Simulation summary

Task: estimate the HSE06 on r2SCAN geometries result for an O atom (bonded to 1 In and 3 Zn; 3.15 Å from the defect) at an O vacancy (charge 0; the missing O was bonded to 1 Ga and 3 Zn; nearest metals Ga at 1.4 Å, Zn at 1.7 Å, Zn at 2.0 Å, Zn at 2.2 Å and In at 2.9 Å) in a-InGaZnO (In:Ga:Zn = 1:1:2) (remark: such values missed their lab check; a learned potential made the glass).
Answer: nuclear quadrupole coupling constant C_Q of ¹⁷O 2.12 MHz